Simulation summary

Task: estimate the r²SCAN+rVV10 + harmonic transition-state theory on rescaled rev-vdW-DF2 geometries and vibrations result for near-surface S out-diffusion in Rh(111) (1.8 sulfur atoms per square nanometer, reaching the best surface site from the best buried site no deeper than 2.15 Å) (remark: not checked against measurements; the slab may have a lower magnetic state; a host atom moved far off its site; the saddle leads to a state with a displaced host atom).
Answer: log₁₀ rate constant (s⁻¹) at 200 °C 10.9, log₁₀ rate constant (s⁻¹) at 300 °C 11.3 and log₁₀ rate constant (s⁻¹) at 400 °C 11.5